| formula | system | theory | remark | Gibbs energy ΔG of the post-reactive complex relative to the reactants at infinite separation (25 °C) [kJ mol⁻¹] |
|---|---|---|---|---|
| aqueous cleavage of the Ge-Ge bond of Ge(OH)2-Ge on an edge of a ten-atom cage cut from germanium and capped with H, as on a (100) face (a cluster model of germanium) by HF2⁻ | explicit solvation by 3 further H2O, 1 mol dm⁻³ etchant, by an associative mechanism | r2SCAN-D4/SMD//B3LYP-D4 | this method missed its lab check | 17.3 |
| Si-Si bond cleavage in SiH(SiH3)2-SiH3 (a cluster model of silicon) by F⁻ in aqueous solution | explicit solvation by 4 further H2O, 1 mol dm⁻³ etchant, by an associative mechanism | r2SCAN-D4/SMD//B3LYP-D4 | this method missed its lab check | -5.8 |
| Sc-O bond breaking by H2O2(aq), without O-O scission, in Sc2O3 modeled as a ScF2(H2O)-OSc(OH)2(H2O) cluster | 3 additional explicit waters, etchant concentration 1 mol/L, via initial coordination of the entering group to the metal | LC-ωPBE-D3(BJ)/SMD//B3LYP-D4 | this method missed its lab check; includes the metal's uptake of water; the metal may hold too few waters; forms with a further bridge, which can be much lower, were left out | -57.4 |
| rupture of the Si–F bond in Si(OH)2F-F by hydrolysis in aqueous medium with HF as promoter | explicit solvation by 3 further H2O, 1 mol dm⁻³ etchant, by an associative mechanism | LC-ωPBE-D3(BJ)/SMD//B3LYP-D4 | this method missed its lab check | 30.0 |
| the aqueous oxidation of the Ge-Ge bond of GeH2(OH)-GeH3 (a cluster model of germanium) by H2SO5 | 3 further explicit waters, etchant at 1 mol/L, its parts already together, multistep oxidation | PBE0-D3(BJ)/SMD//B3LYP-D4 | this method missed its lab check | -371.8 |
| the aqueous cleavage of the Si-Ge bond of SiH2(OH)-GeH3 (a cluster model of SiGe) by HF2⁻ with NH4⁺ | 3 further explicit waters, etchant at 1 mol/L, its parts already together, associative path | ωB97M-V/C-PCM//B3LYP-D4 | this method missed its lab check | -88.4 |
| the aqueous cleavage of the Si-B bond of Si(OH)3-BH3⁻ (a cluster model of boron-doped silicon) by F⁻ | 3 further explicit waters, etchant at 1 mol/L, dissociative path | r2SCAN-D4/SMD//B3LYP-D4 | this method missed its lab check; continuum solvation is poor at so high a charge | -80.6 |
| H3PO4-induced splitting of Si(OSiH3)2(OCH3)-OSiH3 (SiO2 model cluster) at its Si–O bond under aqueous conditions | explicit solvation by 3 further H2O, 1 mol dm⁻³ etchant, by an associative mechanism | ωB97M-V/SMD//B3LYP-D4 | this method missed its lab check | 29.2 |
| the aqueous cleavage of the Zn-O bond of Zn(OH)(H2O)2-OIn(OH)2(H2O) (a cluster model of an oxide of In, Ga, Zn or Sn, such as IGZO or ITO) by oxalic acid | 3 further explicit waters, etchant at 1 mol/L, a path on which the metal first binds the new group | ωB97M-V/C-PCM//B3LYP-D4 | this method missed its lab check; includes the metal's uptake of water; the metal may hold too few waters; forms with a further bridge, which can be much lower, were left out | -95.0 |
| the aqueous cleavage of the Mo-O bond of MoO2(OH)-OMoO2OH (a cluster model of MoO3) by two HF | 3 further explicit waters, etchant at 1 mol/L, its parts already together, a path on which the metal first binds the new group | r2SCAN-D4/SMD//B3LYP-D4 | this method missed its lab check; includes the metal's uptake of water; the metal may hold too few waters; forms with a further bridge, which can be much lower, were left out | -16.6 |
| aqueous cleavage of the Si-Si bond of Si(OH)3-SiH2PH2 (a cluster model of phosphorus-doped silicon) by HF | explicit solvation by 3 further H2O, 1 mol dm⁻³ etchant, by an associative mechanism | ωB97M-V/SMD//B3LYP-D4 | this method missed its lab check | -111.6 |
| water attack on cluster-modeled SiO2 (Si(OH)F2-OSiH3) with Si-O bond rupture in aqueous solution | associative reaction in pure water with 6 more waters included explicitly | ωB97M-V/C-PCM//B3LYP-D4 | this method missed its lab check | 18.8 |
| wet-etch step in which aqueous OH⁻ with N(CH3)4⁺ cleaves the Ge-Ge bond of GeH(OH)2-GeH3 (cluster model of Ge) | 3 more waters included explicitly, 1 mol dm⁻³ etchant with its components already associated, proceeds associatively | LC-ωPBE-D3(BJ)/SMD//B3LYP-D4 | this method missed its lab check | -2.1 |
| HF-induced splitting of In(OH)2(H2O)-PH2 (InP model cluster) at its In–P bond under aqueous conditions | 1 further explicit water, 1 mol/L etchant, metal-first pathway (the new group binds the metal first) | DLPNO-CCSD(T)/CBS//B3LYP-D4 plus ωB97M-V/SMD solvation | this method missed its lab check; includes the metal's uptake of water; the metal may hold too few waters | 7.2 |
| oxidative attack of HO2⁻ on the Si–Si bond of the SiF3–SiH2F cluster model of Si in water | stepwise oxidative pathway, 1 M etchant, 3 added explicit waters | r2SCAN-D4/SMD//B3LYP-D4 | this method missed its lab check | -643.4 |
| aqueous-phase Hf–O bond breaking by HCl in the Hf(OH)3-OTi(OH)3 cluster modelling doped or mixed-composition HfO2 | 1 M pre-complexed etchant, +3 explicit H2O, new metal-ligand bond forms first | LC-ωPBE-D3(BJ)/SMD//B3LYP-D4 | this method missed its lab check; includes the metal's uptake of water; the metal may hold too few waters; forms with a further bridge, which can be much lower, were left out | -62.9 |
| In–O scission reaction between HCl and a water-solvated indium silicate cluster (In(OH)2(H2O)-OSi(OH)3) | 1 M pre-complexed etchant, +3 explicit H2O, new metal-ligand bond forms first | ωB97M-V/C-PCM//B3LYP-D4 | this method missed its lab check; includes the metal's uptake of water; the metal may hold too few waters; forms with a further bridge, which can be much lower, were left out | -95.3 |
| Y-O bond breaking by HF(aq) plus H3O⁺(aq) in Y2O3 modeled as an YCl2(H2O)-OY(OH)2(H2O) cluster | 1 M pre-complexed etchant, +3 explicit H2O, new metal-ligand bond forms first | PBE0-D3(BJ)/SMD//B3LYP-D4 | this method missed its lab check; includes the metal's uptake of water; the metal may hold too few waters; forms with a further bridge, which can be much lower, were left out | -184.7 |
| aqueous Ge-O scission with HF as the etching species (Ge(OH)3-OSiH3 cluster for SiGe oxide) | explicit solvation by 6 further H2O, 1 mol dm⁻³ etchant, by an associative mechanism | PBE0-D3(BJ)/SMD//B3LYP-D4 | this method missed its lab check | 21.2 |
| hydrolysis of the Si-N bond of SiF2-NH in ring SiF2NH(SiH2NH), a cluster model of silicon nitride, in water | associative reaction in pure water with 3 more waters included explicitly | PBE0-D3(BJ)/SMD//B3LYP-D4 | this method missed its lab check | -112.8 |
| aqueous-phase scission of the Si-N linkage of the cluster Si(NHSiH3)2(OH)-NHSiH3 (model for Si3N4) by HO2⁻, keeping the anion's O-O bond unbroken | explicit solvation by 3 further H2O, 1 mol dm⁻³ etchant, by an associative mechanism | ωB97M-V/SMD//B3LYP-D4 | this method missed its lab check | -15.0 |
| cleavage of the Si–Si bond in the Si cluster model Si(OH)3-SiH2SiH3 by HF in water | explicit solvation by 3 further H2O, 1 mol dm⁻³ etchant, by an associative mechanism | PBE0-D3(BJ)/SMD//B3LYP-D4 | this method missed its lab check | -87.9 |
| Ti–O bond cleavage in Ti(OH)3-OTi(OH)3 (a cluster model of TiO2) by HF2⁻ in aqueous solution | 2 additional explicit waters, etchant concentration 1 mol/L, via initial coordination of the entering group to the metal | ωB97M-V/C-PCM//B3LYP-D4 | this method missed its lab check; includes the metal's uptake of water; the metal may hold too few waters; forms with a further bridge, which can be much lower, were left out | -38.4 |
| Ti–O bond breaking mediated by two HF in the TiO2 model compound Ti(OH)3-OTi(OH)3 in water | 1 M pre-complexed etchant, +3 explicit H2O, new metal-ligand bond forms first | PBE0-D3(BJ)/SMD//B3LYP-D4 | this method missed its lab check; includes the metal's uptake of water; the metal may hold too few waters; forms with a further bridge, which can be much lower, were left out | -18.6 |
| the aqueous cleavage of the Y-O bond of Y(OH)F(H2O)-OY(OH)2(H2O) (a cluster model of Y2O3) by HF2⁻ | 3 further explicit waters, etchant at 1 mol/L, a path on which the metal first binds the new group | LC-ωPBE-D3(BJ)/SMD//B3LYP-D4 | this method missed its lab check; includes the metal's uptake of water; the metal may hold too few waters; forms with a further bridge, which can be much lower, were left out | -107.1 |
| two-HF pathway for Si–N cleavage of the silicon nitride model cluster Si(OH)3-N(SiH3)2 in water | 3 more waters included explicitly, 1 mol dm⁻³ etchant with its components already associated, proceeds associatively | PBE0-D3(BJ)/SMD//B3LYP-D4 | this method missed its lab check | -14.8 |
| aqueous Si-Si bond cleavage of Si(OH)F-Si by water with NH3 assisting, ten-atom silicon cage capped with H, edge site, as on the (100) face (cluster model) | explicit solvation by 3 further H2O, 1 mol dm⁻³ etchant, by an associative mechanism | r2SCAN-D4/SMD//B3LYP-D4 | this method missed its lab check | -89.0 |
| aqueous cleavage of the In-O bond of In(OH)2(H2O)-OZn(OH)(H2O)2 (a cluster model of an oxide of In, Ga, Zn or Sn, such as IGZO or ITO) by oxalic acid | 3 additional explicit waters, etchant concentration 1 mol/L, via initial coordination of the entering group to the metal | ωB97M-V/SMD//B3LYP-D4 | this method missed its lab check; a structure keeps a stray imaginary mode; includes the metal's uptake of water; the metal may hold too few waters; forms with a further bridge, which can be much lower, were left out | -104.3 |
| rupture of the In–O linkage in [In(OH)3-OSi(OH)3]⁻, a cluster model of indium silicate, on reaction with OH⁻ under aqueous conditions | 3 additional explicit water molecules, 1 M etchant, hydrolysis | ωB97M-V/C-PCM//B3LYP-D4 | this method missed its lab check; continuum solvation is poor at so high a charge; includes the metal's uptake of water; the metal may hold too few waters; forms with a further bridge, which can be much lower, were left out | -2.8 |
| aqueous-phase acidic hydrolysis of the silicon–nitrogen bond by H3O⁺ in silicon nitride modeled as the SiF3-N(SiH3)2 cluster | 1 further explicit water, etchant at 1 mol/L, associative path | LC-ωPBE-D3(BJ)/SMD//B3LYP-D4 | this method missed its lab check; with so few waters the separated reactants lie too high, so the etchant seems too reactive | -8.2 |
| breaking of the Sn-O bond by aqueous F⁻ in tin silicate modeled as the cluster Sn(OH)3-OSi(OH)3 | 3 additional explicit waters, etchant concentration 1 mol/L, via initial coordination of the entering group to the metal | LC-ωPBE-D3(BJ)/SMD//B3LYP-D4 | this method missed its lab check; includes the metal's uptake of water; the metal may hold too few waters; forms with a further bridge, which can be much lower, were left out | -47.6 |
| the aqueous cleavage of the In-As bond of In(OH)2(H2O)-AsH2 (a cluster model of InAs) by water | 1 further explicit water, in pure water, hydrolysis | r2SCAN-D4/SMD//B3LYP-D4 | this method missed its lab check; a structure keeps a stray imaginary mode; includes the metal's uptake of water; the metal may hold too few waters | 51.5 |